Computed values

amorphous In-Ga-Zn oxide (In:Ga:Zn = 2:3:1), O atom (bonded to 2 In and 1 Ga; to 2 In and 2 Ga without the defect; 3.09 Å from the defect) at interstitial H (charge -1; as a hydroxyl; nearest metals Ga at 2.3 Å, Ga at 2.3 Å, Ga at 2.7 Å, In at 2.8 Å and In at 2.9 Å) by LAK on r²SCAN geometries (remark: such values missed their lab check; a learned potential made the glass; metals trap two of the electrons, and in HSE06 such forms are almost never as stable as charge +1) -> quadrupole coupling C_Q of ¹⁷O 4.36 MHz
amorphous Ga-Zn mixed oxide with a molar Ga-to-Zn ratio of 1:2, O atom (of a hydroxyl; neighbours Zn at 1.99 Å (which has 4 O), Zn at 2.01 Å (4 O), Zn at 2.03 Å (5 O); H at 0.985 Å; 0.99 Å from the defect) at interstitial H (charge +1; as a hydroxyl; nearest metals Zn at 2.4 Å, Zn at 2.4 Å, Zn at 2.4 Å, Ga at 2.6 Å and Zn at 2.8 Å) by r2SCAN (remark: such values missed their lab check; a learned potential made the glass; includes a lasting rearrangement of the glass) -> quadrupole coupling C_Q of ¹⁷O -5.17 MHz, field-gradient asymmetry η 0.29
amorphous In-Ga mixed oxide with a molar In-to-Ga ratio of 2:1, O atom (bonded to 3 In; 3.31 Å from the defect) at an O vacancy holding one H (charge -1; as H on metal; the missing O was bonded to 2 In and 1 Ga; nearest metals In at 1.6 Å, Ga at 1.8 Å, In at 2.2 Å, In at 3.5 Å and In at 3.5 Å) by HSE06 on r²SCAN geometries (remark: such values missed their lab check; a learned potential made the glass; it may ionize in a larger cell; metals trap two of the electrons, and in HSE06 such forms are almost never as stable as charge +1) -> quadrupole coupling C_Q of ¹⁷O 3.34 MHz
amorphous phase of In-Ga-Zn-O with 3:1:1 cation stoichiometry, O atom (bonded to 1 In, 1 Ga and 1 Zn; 2.73 Å from the defect) at an O vacancy (charge +2; the missing O was bonded to 2 In and 2 Zn; nearest metals Zn at 2.1 Å, In at 2.2 Å, In at 2.4 Å, Zn at 3.1 Å and In at 3.8 Å) by LAK on r²SCAN geometries (remark: such values missed their lab check; a learned potential made the glass; the sign means little, as η is near 1) -> quadrupole coupling C_Q of ¹⁷O -2.45 MHz
amorphous In-Ga oxide (In:Ga = 1:5), O atom (bonded to 1 In and 2 Ga; 2.59 Å from the defect) at an O vacancy holding one H (charge +1; as H on metal; the missing O was bonded to 4 Ga; nearest metals Ga at 1.9 Å, Ga at 2.2 Å, Ga at 2.3 Å, Ga at 2.5 Å and Ga at 3.3 Å) by LAK on r²SCAN geometries (remark: such values missed their lab check; a learned potential made the glass) -> quadrupole coupling C_Q of ¹⁷O 5.70 MHz
a-InGaZnO$_4$ model prepared by cooling at 3 K/ps, O atom (bonded to 3 In and 1 Zn; 2.76 Å from the defect) at an O vacancy with one H 2.2 Å away (charge -1; as H on metal; the missing O was bonded to 2 Ga and 1 Zn; the metals nearest to the vacant site are Ga at 1.6 Å, Ga at 1.6 Å, Zn at 2.1 Å, Ga at 3.2 Å and Zn at 3.4 Å) by HSE06 on r²SCAN geometries (remark: such values missed their lab check; a learned potential made the glass; metals trap two of the electrons, and in HSE06 such forms are almost never as stable as charge +1) -> quadrupole coupling C_Q of ¹⁷O -1.65 MHz
amorphous In-Zn mixed oxide with a molar In-to-Zn ratio of 2:1, O atom (bonded to 3 In at 2.08 to 2.14 Å), defect-free, quenched sample 4 by LAK on r²SCAN geometries (remark: such values missed their lab check; a learned potential made the glass) -> quadrupole coupling C_Q of ¹⁷O 4.96 MHz
amorphous phase of In-Ga-Zn-O with 1:1:4 cation stoichiometry, O atom (bonded to 1 In and 3 Zn at 1.99 to 2.21 Å), defect-free, quenched sample 6 by r²SCAN with semicore states (remark: such values missed their lab check; a learned potential made the glass) -> quadrupole coupling C_Q of ¹⁷O -2.73 MHz
amorphous phase of In-Ga-Zn-O with 2:1:1 cation stoichiometry, O atom (bonded to 4 In; 2.92 Å from the defect) at an O vacancy with one H 2.2 Å away (charge -1; as H on metal; the missing O was bonded to 1 In and 2 Ga; the metals nearest to the vacant site are Ga at 1.0 Å, Ga at 1.8 Å, In at 2.7 Å, In at 3.0 Å and Zn at 3.4 Å) by HSE06 on r²SCAN geometries (remark: such values missed their lab check; a learned potential made the glass; metals trap two of the electrons, and in HSE06 such forms are almost never as stable as charge +1) -> quadrupole coupling C_Q of ¹⁷O 1.60 MHz
amorphous In-Zn mixed oxide with a molar In-to-Zn ratio of 1:1, O atom (bonded to 2 In and 2 Zn at 1.97 to 2.27 Å), defect-free, quenched sample 6 by LAK on r²SCAN geometries (remark: such values missed their lab check; a learned potential made the glass) -> quadrupole coupling C_Q of ¹⁷O 3.56 MHz
amorphous phase of In-Ga-Zn-O with 1:4:1 cation stoichiometry, O atom (bonded to 2 Ga and 2 Zn; to 3 Ga without the defect; 1.74 Å from the defect) at an O vacancy (charge +2; the missing O was bonded to 1 In, 1 Ga and 1 Zn; nearest metals Ga at 2.0 Å, Zn at 2.3 Å, In at 2.8 Å, Ga at 3.1 Å and Zn at 3.1 Å) by r2SCAN (remark: such values missed their lab check; a learned potential made the glass; includes a lasting rearrangement of the glass; the sign means little, as η is near 1) -> quadrupole coupling C_Q of ¹⁷O 2.91 MHz, field-gradient asymmetry η 0.90
amorphous In-Zn mixed oxide with a molar In-to-Zn ratio of 1:2, O atom (bonded to 4 Zn; 2.62 Å from the defect) at interstitial H (charge -1; as a hydroxyl; nearest metals Zn at 2.4 Å, Zn at 2.5 Å, Zn at 2.5 Å, Zn at 2.5 Å and In at 3.1 Å) by HSE06 on r²SCAN geometries (remark: such values missed their lab check; a learned potential made the glass; it may ionize in a larger cell; metals trap two of the electrons, and in HSE06 such forms are almost never as stable as charge +1; includes a lasting rearrangement of the glass) -> quadrupole coupling C_Q of ¹⁷O -3.22 MHz
amorphous In-Ga mixed oxide with a molar In-to-Ga ratio of 1:1, O atom (bonded to 2 In and 1 Ga; to 2 In and 2 Ga without the defect; 2.74 Å from the defect) at an O vacancy (charge +2; the missing O was bonded to 3 In and 1 Ga; nearest metals In at 2.3 Å, Ga at 2.4 Å, In at 2.6 Å, In at 2.8 Å and In at 3.8 Å) by r2SCAN (remark: such values missed their lab check; a learned potential made the glass) -> quadrupole coupling C_Q of ¹⁷O 5.66 MHz, field-gradient asymmetry η 0.72
amorphous In-Zn mixed oxide with a molar In-to-Zn ratio of 1:5, O atom (bonded to 1 In and 3 Zn; 3.20 Å from the defect) at interstitial H (charge +1; as a hydroxyl; nearest metals In at 2.5 Å, Zn at 2.5 Å, Zn at 2.6 Å, Zn at 2.8 Å and Zn at 2.8 Å) by LAK on r²SCAN geometries (remark: such values missed their lab check; a learned potential made the glass; includes a lasting rearrangement of the glass; the sign means little, as η is near 1) -> quadrupole coupling C_Q of ¹⁷O 3.25 MHz
amorphous phase of In-Ga-Zn-O with 1:3:2 cation stoichiometry, O atom (bonded to 2 Ga and 1 Zn; 3.10 Å from the defect) at interstitial H (charge -1; as a hydroxyl; nearest metals Zn at 2.6 Å, Zn at 2.7 Å, Ga at 2.7 Å, In at 2.8 Å and Ga at 2.9 Å) by LAK on r²SCAN geometries (remark: such values missed their lab check; a learned potential made the glass; metals trap two of the electrons, and in HSE06 such forms are almost never as stable as charge +1; the sign means little, as η is near 1) -> quadrupole coupling C_Q of ¹⁷O 5.05 MHz
amorphous In-Ga oxide (In:Ga = 1:2), O atom (bonded to 2 In and 2 Ga; 2.82 Å from the defect) at interstitial H (charge +1; as a hydroxyl; nearest metals Ga at 2.4 Å, In at 2.6 Å, Ga at 3.1 Å, Ga at 3.2 Å and In at 3.2 Å) by HSE06 on r²SCAN geometries (remark: such values missed their lab check; a learned potential made the glass; includes a lasting rearrangement of the glass) -> quadrupole coupling C_Q of ¹⁷O 2.08 MHz
amorphous In-Ga-Zn oxide (In:Ga:Zn = 1:2:1), O atom (bonded to 1 In and 2 Ga; 2.96 Å from the defect) at interstitial H (charge -1; as a hydroxyl; nearest metals In at 2.6 Å, In at 2.6 Å, Ga at 2.7 Å, Ga at 2.8 Å and Ga at 3.0 Å) by HSE06 on r²SCAN geometries (remark: such values missed their lab check; a learned potential made the glass; metals trap two of the electrons, and in HSE06 such forms are almost never as stable as charge +1; includes a lasting rearrangement of the glass) -> quadrupole coupling C_Q of ¹⁷O 4.53 MHz
amorphous phase of In-Ga-Zn-O with 1:3:6 cation stoichiometry, O atom (bonded to 2 In and 1 Ga; 1.66 Å from the defect) at interstitial H (charge -1; as a hydroxyl; nearest metals Ga at 2.5 Å, Zn at 2.5 Å, In at 3.0 Å, In at 3.0 Å and Ga at 3.0 Å) by LAK on r²SCAN geometries (remark: such values missed their lab check; a learned potential made the glass; it may ionize in a larger cell; metals trap two of the electrons, and in HSE06 such forms are almost never as stable as charge +1) -> quadrupole coupling C_Q of ¹⁷O 2.43 MHz
amorphous In-Ga-Zn oxide (In:Ga:Zn = 3:2:1), O atom (neighbours Ga at 1.88 Å (which has 4 O), Ga at 2.01 Å (5 O), In at 2.13 Å (5 O), In at 2.45 Å (5 O); 3.39 Å from the defect) at an O vacancy (charge 0; the missing O was bonded to 1 In, 1 Ga and 2 Zn; nearest metals In at 1.7 Å, Zn at 1.9 Å, Zn at 2.2 Å, Ga at 2.6 Å and In at 3.6 Å) by r2SCAN (remark: such values missed their lab check; a learned potential made the glass; includes a lasting rearrangement of the glass; the sign means little, as η is near 1) -> quadrupole coupling C_Q of ¹⁷O 2.84 MHz, field-gradient asymmetry η 0.90
amorphous Ga-Zn mixed oxide with a molar Ga-to-Zn ratio of 2:1, O atom (bonded to 3 Ga; 2.46 Å from the defect) at interstitial H (charge -1; as H on metal; nearest metals Ga at 1.5 Å, Ga at 2.6 Å, Ga at 2.8 Å, Ga at 3.1 Å and Zn at 3.1 Å) by r2SCAN (remark: such values missed their lab check; a learned potential made the glass; usually not the lowest form at this charge; includes a lasting rearrangement of the glass) -> quadrupole coupling C_Q of ¹⁷O 5.93 MHz, field-gradient asymmetry η 0.26
amorphous In-Zn mixed oxide with a molar In-to-Zn ratio of 5:1, O atom (bonded to 3 In and 1 Zn at 2.10 to 2.20 Å), defect-free, quenched sample 6 by LAK on r²SCAN geometries (remark: such values missed their lab check; a learned potential made the glass; the sign means little, as η is near 1) -> quadrupole coupling C_Q of ¹⁷O -1.25 MHz
amorphous Ga-Zn mixed oxide with a molar Ga-to-Zn ratio of 5:1, O atom (bonded to 3 Ga; 3.04 Å from the defect) at an O vacancy (charge 0; the missing O was bonded to 2 Ga and 1 Zn; nearest metals Ga at 1.6 Å, Ga at 1.6 Å, Zn at 2.3 Å, Ga at 2.9 Å and Ga at 3.2 Å) by HSE06 on r²SCAN geometries (remark: such values missed their lab check; a learned potential made the glass) -> quadrupole coupling C_Q of ¹⁷O 6.15 MHz
amorphous phase of In-Ga-Zn-O with 2:1:3 cation stoichiometry, O atom (bonded to 1 In, 1 Ga and 1 Zn; 2.57 Å from the defect) at an O vacancy holding one H (charge -1; as H on metal; the missing O was bonded to 2 In and 1 Ga; nearest metals In at 1.9 Å, Ga at 1.9 Å, In at 2.4 Å, Zn at 2.6 Å and Zn at 3.3 Å) by r2SCAN (remark: such values missed their lab check; a learned potential made the glass; it may ionize in a larger cell; metals trap two of the electrons, and in HSE06 such forms are almost never as stable as charge +1) -> quadrupole coupling C_Q of ¹⁷O 4.32 MHz, field-gradient asymmetry η 0.68
amorphous In-Zn mixed oxide with a molar In-to-Zn ratio of 1:3, O atom (of a hydroxyl; neighbours Zn at 1.99 Å (which has 4 O), In at 2.22 Å (4 O), Zn at 2.42 Å (5 O); H at 0.978 Å; 0.98 Å from the defect) at interstitial H (charge -1; as a hydroxyl; nearest metals Zn at 2.5 Å, In at 2.5 Å, Zn at 2.6 Å, In at 2.7 Å and Zn at 2.7 Å) by HSE06 on r²SCAN geometries (remark: such values missed their lab check; a learned potential made the glass; it may ionize in a larger cell; metals trap two of the electrons, and in HSE06 such forms are almost never as stable as charge +1) -> quadrupole coupling C_Q of ¹⁷O -5.02 MHz, field-gradient asymmetry η 0.70
amorphous Ga-Zn mixed oxide with a molar Ga-to-Zn ratio of 1:1, O atom (bonded to 2 Ga and 1 Zn; 3.19 Å from the defect) at interstitial H (charge -1; as a hydroxyl; nearest metals Zn at 2.4 Å, Zn at 2.4 Å, Zn at 2.5 Å, Zn at 2.6 Å and Ga at 2.7 Å) by r2SCAN (remark: such values missed their lab check; a learned potential made the glass; metals trap two of the electrons; includes a lasting rearrangement of the glass) -> quadrupole coupling C_Q of ¹⁷O 6.32 MHz, field-gradient asymmetry η 0.23
amorphous In-Ga mixed oxide with a molar In-to-Ga ratio of 3:1, O atom (bonded to 3 In and 1 Ga at 2.03 to 2.40 Å), defect-free, quenched sample 5 by r²SCAN with semicore states (remark: such values missed their lab check; a learned potential made the glass) -> quadrupole coupling C_Q of ¹⁷O -2.93 MHz
amorphous Ga-Zn mixed oxide with a molar Ga-to-Zn ratio of 1:5, O atom (bonded to 1 Ga and 2 Zn; to 1 Ga and 3 Zn without the defect; 3.87 Å from the defect) at interstitial H (charge -1; as a hydroxyl; nearest metals Zn at 2.3 Å, Zn at 2.5 Å, Zn at 2.8 Å, Zn at 3.0 Å and Zn at 3.4 Å) by LAK on r²SCAN geometries (remark: such values missed their lab check; a learned potential made the glass; metals trap two of the electrons, and in HSE06 such forms are almost never as stable as charge +1; includes a lasting rearrangement of the glass) -> quadrupole coupling C_Q of ¹⁷O 4.66 MHz
amorphous phase of In-Ga-Zn-O with 2:1:2 cation stoichiometry, O atom (bonded to 2 In and 1 Zn; 2.79 Å from the defect) at an O vacancy with one H 2.1 Å away (charge -1; as H on metal; the missing O was bonded to 3 In and 1 Zn; the metals nearest to the vacant site are Zn at 1.7 Å, In at 1.7 Å, In at 2.1 Å, In at 2.6 Å and Zn at 3.6 Å) by HSE06 on r²SCAN geometries (remark: such values missed their lab check; a learned potential made the glass; it may ionize in a larger cell; metals trap two of the electrons, and in HSE06 such forms are almost never as stable as charge +1) -> quadrupole coupling C_Q of ¹⁷O 3.07 MHz